DFT results

compound	case	functional	remark	energy to replace one nickel atom with platinum, using solid platinum and ferromagnetic solid nickel as reservoirs [eV]	segregation energy relative to the equivalent site 5.0 Å below the surface (negative if this site is favored) [eV]
Ni/Si-terminated NiSi(010) with one Ni atom 1.6 Å below the surface replaced by Pt	axis convention b < a < c	RPBE on rescaled rev-vdW-DF2 geometries	the same calculation in rev-vdW-DF2 missed its lab check on pure metals	-0.29	-0.03